Simulation summary

[PET-OMat-S (machine-learned potential)] NbPt₃ (No. 221): bulk modulus = 247 GPa
[r2SCAN] LaRh₂PtB (No. 123): volume = 15.9 Å³/atom
[PBEsol] SrIrZn₂ (No. 160) (remark: without LO-TO splitting): highest zone-center phonon frequency = 232 cm-1
[optB88-vdW] Ag₃VSe₄ (No. 215): computed smallest direct gap = 0.747 eV
[HSE06] Rb₂CaThS₄ (No. 10): computed smallest direct gap = 3.314 eV
[HISS] BiBr₃ (bismuth bromide) (No. 12): computed smallest direct gap = 3.742 eV
[r2SCAN] Y₂NBi (No. 129), +1% (110) biaxial strain: strain normal to the (110) plane = -0.249 %
[r2SCAN] NbVIr2O8 (Immm): net magnetic moment = 0.05 μB/atom